Simulation summary

According to HSE06, Ga on In's site next to Mo on In's site in bixbyite In2O3 (Ia-3) (charge +1, spin 1, on the In site with 6 O at a mean 2.18 Å and the In site with 6 O at a mean 2.19 Å, about C1 symmetry, nucleus: Mo with 6 O at 2.00 to 2.17 Å, part of the defect and with the most spin) (remark: transition-metal guests' couplings missed their lab check; the orbital term is left out, and may be large) has an A_iso(⁹⁵Mo) of 84.1 MHz and an anisotropic ⁹⁵Mo hyperfine constant b (A∥ = a + 2b) of -10.3 MHz.